Calculations on Zn4TeSe2S (I-42m) with G0W0 from r2SCAN (with r2SCAN's spin-orbit coupling added) yield a calculated least direct gap by G0W0 with spin-orbit coupling of 2.52 eV and a calculated excess of the least direct gap over the band gap by G0W0 with spin-orbit coupling of 0.00 eV.